HSE06 run on 4H-SiC, Co_Si defect, 4H polytype, charge -2, spin 3/2, on the hexagonal site of Si, about C3v symmetry, nucleus: C with 3 Si at 1.82 Å and 1 Co at 2.03 Å, 2.03 Å from the atom with the most spin finished: ¹³C isotropic hyperfine parameter a_iso = 0.61 MHz, axial component b of the carbon-13 hyperfine tensor (A∥ = a + 2b) = 1.68 MHz, atomic spin population (Voronoi partitioning) = 0.038 electrons, atomic p spin population ρp (PAW sphere) = 0.006 electrons